| formula | space group | case | method | remark | ⁷⁵As nuclear quadrupole coupling constant [MHz] | η<sub>Q</sub> | net spin within the atom's Voronoi cell [electrons] | site-projected net spin of s character (PAW sphere) [electrons] | atomic p spin population ρ<sub>p</sub> (PAW sphere) [electrons] | atomic d spin population ρ<sub>d</sub> (PAW sphere) [electrons] |
|---|---|---|---|---|---|---|---|---|---|---|
| zinc-blende GaAs | F-43m | interstitial H, charge 0, spin 1/2, about C3v symmetry, nucleus: As with 4 Ga at 2.43 to 2.45 Å, 4.58 Å from the atom with the most spin, mean of 3 alike | HSE06 hybrid DFT | this charge is never the stable one | -14.3 | 0.20 | 0.030 | 0.002 | 0.010 | 0.001 |